{"compound": "clean (0001) surface of ruthenium", "system": "C atom (in C2H6N; bonded to 3 H and N; one of 2 alike) of the adsorbed product of the step Ti(NMe2)4 → Ti(NMe2)3* + NMe2*, surface coverage 0.99 nm⁻²", "method": "r2SCAN+rVV10", "remark": "the product may have lower forms", "r(C-H) [angstrom]": 1.10, "r(C-N) [angstrom]": 1.46, "height above the topmost non-hydrogen atom of the adsorbate-free surface [angstrom]": 2.7}
{"compound": "Ge-doped polar orthorhombic Hf0.5Zr0.5O2 (Pca2₁) with Ge on 9.38% of cation sites", "system": "stress-free, Zr15Hf14Ge3O64 SQS supercell, one configuration", "method": "r2SCAN+rVV10", "crystal volume per cation-sublattice site [Å^3]": 33.38, "mean anion polar displacement (fluorite reference) [angstrom]": 0.212}
{"compound": "α-cristobalite SiO2(101) with 4.9 single silanols per nm²", "system": "O atom (in C2HO3Ru; bonded to H and Ru; accepting an H bond from O) of the adsorbed product of the step O-Ru(C5H5)(CO)2* + H2O → O-Ru(OH)(CO)2* + CpH (earlier: RuCpEt(CO)2 binds at O-H and loses Et as C2H6), coverage 0.61 per nm²", "method": "PBEsol ΔSCF on r2SCAN+rVV10 geometries", "remark": "not checked against measurements; the product may have lower forms", "E_B(O 1s) − E_B(O 1s of O bonded to 2 H in gas-phase H2O) [eV]": -2.07}
{"compound": "Li and Nb co-doped wurtzite GaN (8.33% and 8.33% of cation sites, respectively)", "system": "stress-free, Ga40Li4Nb4N48 SQS supercell, one configuration", "method": "DFT-LDA", "remark": "not checked against measurements", "kt² [%]": 2.0}